First-principles data

formula  system  method  IAO charge on Cu [e]  mean IAO partial charge per coordinated ammonia molecule [e]  aqua ligand charge (IAO) [e]  IAO charge on the most positive H [e]
[Cu(NH<sub>3</sub>)<sub>4</sub>(H<sub>2</sub>O)]³⁺(aq)  sq. pyramidal, singlet  ωB97M-V/SMD//B3LYP-D4 with no outer waters  1.49  0.37  0.04  0.429